Simulation summary

the gas-phase reaction Cu(nacnac)(NCMe) → Cu(nacnac) + MeCN, NCMe: acetonitrile, nacnac: N,N'-dimethyl-2,4-pentanediiminato
functional: ωB97M-V//PBE0-D3(BJ)
remark: this method missed its lab check
free energy change ΔG for the reaction at 500 K, 1 bar: 3 kJ/mol
free energy change ΔG for the reaction at 700 K, 1 bar: -27 kJ/mol

gas-phase reaction AuMe3(PF3) → AuMe3 + PF3
functional: ωB97M-V//PBE0-D3(BJ)
remark: this method missed its lab check
free energy change ΔG for the reaction at 500 K, 1 bar: 19 kJ/mol
free energy change ΔG for the reaction at 700 K, 1 bar: -16 kJ/mol

gas-phase reaction Cr(Me-amd)3 + H2O → Cr(OH)(Me-amd)2 + HMe-amd, Me-amd: N,N'-dimethylacetamidinato
functional: ωB97M-V//PBE0-D3(BJ)
remark: not checked against measurements
free energy change ΔG for the reaction at 500 K, 1 bar: 50 kJ/mol
free energy change ΔG for the reaction at 700 K, 1 bar: 39 kJ/mol